Calculated properties

## 2H-SnS2, [11-20] axis strained uniaxially by +0.8%
r²SCAN+D3(BJ) results
average lateral strain: -0.214 %

## RuPd2NiGe2 in P-4m2, +1.5% uniaxial strain along [001]
r2SCAN results
average lateral strain: -0.662 %

## SnSb2Te4 in R-3m, -1.5% uniaxial strain along [1-100]
r²SCAN+rVV10 results
average lateral strain: 0.523 %

## Al2PAs in P3m1, +3% uniaxial strain along [0001]
r2SCAN results
average lateral strain: -0.519 %

## tetragonal Ni2PtPdGeSi in P4mm, [110] axis strained uniaxially by -0.8%
r2SCAN results
average lateral strain: 0.232 %

## rhombohedral ordered Mg0.4Zn0.6Se0.8Te0.2 in R3m, [1-100] axis strained uniaxially by -2.4%
HSE06 results
average lateral strain: 0.723 %

## r-BN, [11-20] axis strained uniaxially by +2%
r²SCAN+rVV10 results
average lateral strain: -0.211 %

## tetragonal ordered Ge0.5Si0.5O2 in I4_1md, [110] axis strained uniaxially by +1%
r2SCAN results
average lateral strain: -0.301 %